HSE06 ΔSCF on r2SCAN+rVV10 geometries predicts that a Cl atom (in Cl2Hf; bonded to Hf; one of 2 alike) of the adsorbed product of the step O-H* + O-HfCl3* → (O)2HfCl2* + HCl (earlier: HfCl4 binds at O-H and loses Cl as HCl) on amorphous InGaZnO<sub>4</sub> with a surface OH density of 6.9 nm⁻² (coverage 0.86 × 10¹⁴ cm⁻²) (remark: not checked against measurements; one small patch, and a learned potential made the glass; the surface is metastable, as it has a lower form; the product may have lower forms) has a ΔBE(Cl 2p3/2) vs. Cl bonded to Hf in HfCl<sub>4</sub>(g) of -2.54 eV.